crystal & symmetry & case & functional & result \\
\hline
AgCu2MnS4 & I-42m & - & r²SCAN & square root of the c-axis mean-square displacement (MSD) of S at 298 K 0.134 Å; root mean square atomic displacement (S, ⊥ c, 298 K) 0.124 Å \\
hexagonal AuRb3Cs2P2 & P6_3/mmc, #194 & - & r2SCAN+rVV10 & absolute value of the nuclear quadrupole coupling constant of gold 829 MHz; highest pure quadrupole resonance frequency of gold 415 MHz \\
LaAu4Sn6 & I-42m & 197Au Mössbauer spectrum & r²SCAN & gold quadrupole splitting Δ -0.61 mm/s; EFG Vzz (Au) -5.61 ×10²¹ V/m²; EFG asymmetry parameter η at the Au site 0.32 \\
a-As16Se26Te58 & - & - & r2SCAN with HSE06's shift & theoretical Tauc gap energy ET 0.827 eV; refractive index at 1550 nm 3.926 \\